Computed values

1. HfO2 (Pca21), C on O's site next to Mg on Hf's site, charge +4, at a 4-fold site of O, C1 symmetry, local vibrational mode: the 3rd highest of 4, mostly of atoms other than the defect's C and Mg: r2SCAN meta-GGA fraction of the mode's kinetic energy on an O atom 1.30 Å from the defect's C (larger fraction of 2 such atoms) 0.35, fraction of the mode's kinetic energy on an O atom 1.30 Å from the defect's C (smaller fraction of 2 such atoms) 0.35, fraction of the mode's kinetic energy on one O atom 1.27 Å from the defect C atom 0.29
2. beta-Si3N4 (0001) (clean surface), C atom (bonded to 3 H and N; one of 8 alike) of intact adsorbed Hf(NMe2)4, 0.67 nm⁻² coverage: r²SCAN ΔSCF on r²SCAN+rVV10 geometries (remark: not checked against measurements; the surface is metastable, as it has a lower form; partly dissociated, with a bond stretched by over 18%) C 1s binding-energy shift relative to gas-phase Hf(NMe2)4 (C bonded to 3 H and N), averaged over 8 atoms of this kind 0.31 eV, initial-state C 1s binding energy shift vs. C bonded to 3 H and N in gas-phase Hf(NMe2)4, mean of 8 such atoms 1.31 eV, screening contribution to the C 1s CLS relative to gas-phase TDMAHf (C bonded to 3 H and N, averaged over 8 such atoms) -1.00 eV